DFT results

Formula & Space group & Functional & Result \\
\hline
Li3Ni4SbO8 & I4/mmm & HSE06 & formation energy -1.65 eV/atom \\
rhombohedral Zn$_2$IrLi$_5$ & R$\bar{3}$m, No. 166 & r2SCAN & net magnetic moment 0.00 μB/atom \\